{"formula": "BaPd2Al3", "sg": "P6/mmm, No. 191", "xc": "PBEsol", "remark": "without LO-TO splitting", "ω_max(Γ) [cm-1]": 324}
{"formula": "V3Mo3Sb2", "sg": "R32", "xc": "PBEsol", "lowest Γ-point phonon frequency excluding acoustic modes (imaginary reported as negative) [cm-1]": 115.9, "basal-plane ρe-ph at 300 K [μΩ cm]": 27.89, "e-ph resistivity at 300 K (I ∥ c) [μΩ cm]": 28.11, "total EPC strength λ": 0.470, "conduction-electron mean free path at 300 K [nm]": 4.359}
{"formula": "Cu2S3", "sg": "Fdd2, No. 43", "xc": "r2SCAN", "remark": "doubtful", "mh* (harmonic average over directions) [m_0]": 0.835}
{"formula": "YAgGa2Al", "sg": "F222, No. 22", "xc": "HSE06", "N(E) within ~0.4 eV of EF [states/eV per atom]": 0.188}
{"formula": "Sc2CS", "sg": "R-3m", "xc": "r2SCAN-L", "E_form [eV per atom]": -1.5}
{"formula": "SrHfN2", "sg": "P4/nmm", "xc": "HSEsol", "calculated Eg^dir [eV]": 2.471}
{"formula": "La2InN", "sg": "P63/mmc", "xc": "PET-OMat-S (machine-learned potential)", "elastic stiffness c44 [GPa]": 21.07, "Poisson's ratio from the Hill-averaged bulk and shear moduli": 0.330, "longitudinal sound velocity vl (polycrystalline) [km s⁻¹]": 3.566, "S-wave velocity of the polycrystalline material [km s⁻¹]": 1.797, "θD from elastic constants [K]": 203.6}
{"formula": "AuNiP", "sg": "P4/nmm, No. 129", "xc": "vdW-DF3-opt1", "calculated bandgap energy [eV]": 0.0}